With HISS, we obtain for an O vacancy near the interface of amorphous Y2O3 on amorphous SiO2 (0.7 Å into the amorphous Y2O3 from interface 1, at a site bonded to 1 Si + 3 Y, Fermi level at the VBM of amorphous Y2O3, against O2 molecules) (remark: one site in one model; a nearby site is lower; a lower state of another sort isn't counted; a lower structure may be missing; not checked against measurements) an E$_{f}$ (q = +2) of 1.15 eV. Calculations on CH$_{2}$OH on CH$_{2}$CHCH$_{2}$-precovered Ir(111) (2.9 CH$_{2}$CHCH$_{2}$/nm²) (1.03 nm² surface supercell) with optB88-vdW//rev-vdW-DF2 (remark: the same calculation in rev-vdW-DF2 missed its lab check on clean surfaces) yield a formation energy referenced to gas-phase CH$_{4}$, H$_{2}$O and H$_{2}$ of 1.10 eV and a change in adsorbate binding energy from the clean surface (positive = weakened, negative = strengthened) of 0.36 eV.